crystal; space group; case; functional; remark; isotropic ²⁵Mg hyperfine coupling a [MHz]; axial ²⁵Mg hyperfine coupling b (A∥ = a + 2b) [MHz]
MgO; Fm-3m; vacancy of O next to a vacancy of O, charge +1, spin 1/2, about D2h symmetry, nucleus: Mg with 5 O at 2.03 to 2.10 Å, with the most spin, mean of 4 alike; hybrid DFT (HSE06); the isotropic part lacks core polarization; -10.8; -1.21